Computed values

Task: estimate the transition-state theory on HSE06-D3(BJ)//r²SCAN+rVV10 result for MoO2Cl2 adsorbed on a full inhibitor layer of benzotriazole (bound by benzotriazole + NH2* → C6H4N3* + NH3; 3.4 per nm²), less one molecule per cell, on amorphous Si3N4 with 4.3 NH2 and 4.3 NH per nm² (1.16 nm² cell, gas at 10 Pa) (remark: not checked against measurements; one patch of a glass that a learned potential made; the slab has a lower form; with estimated vibrations).
Answer: log10 of the equilibrium site occupancy (fraction of sites) by the intact molecule at 400 °C, neglecting reactions -3.7

Q: What does transition-state theory on r²SCAN+rVV10 give for TiCl4 adsorbed on a full inhibitor layer of butanethiol (bound by BuSH → C4H9S* + ½ H2; 5.7 per nm²) on pristine Ru(0001) (1.57 nm² cell, gas at 10 Pa) (remark: not checked against measurements; with estimated vibrations)?
A: The log10 of the equilibrium site occupancy (fraction of sites) by the intact molecule at 250 °C, neglecting reactions is -6.7.

Task: estimate the transition-state theory on optB88-vdW//r²SCAN+rVV10 result for HfCl4 adsorbed on methylated a-SiO2 representing SiOCH, with surface densities of 2.8 nm⁻² for Si-CH3 and 1.4 nm⁻² for OH (1.45 nm² cell, gas at 10 Pa) (remark: not checked against measurements; one patch of a glass that a learned potential made; the slab may have a lower form).
Answer: log10 of the equilibrium site occupancy (fraction of sites) by the intact molecule at 250 °C, neglecting reactions -3.8

Task: estimate the transition-state theory on HSE06-D3(BJ)//r²SCAN+rVV10 result for Mo(CO)6 adsorbed on a full inhibitor layer of benzotriazole (bound by benzotriazole + OH* → C6H4N3* + H2O; 3.6 per nm²), less one molecule per cell, on amorphous Al2O3 with 7.2 OH per 100 Å² of surface (1.11 nm² cell, gas at 10 Pa) (remark: not checked against measurements; one patch of a glass that a learned potential made; the slab has a lower form; with estimated vibrations).
Answer: log10 of the equilibrium site occupancy (fraction of sites) by the intact molecule at 250 °C, neglecting reactions -6.4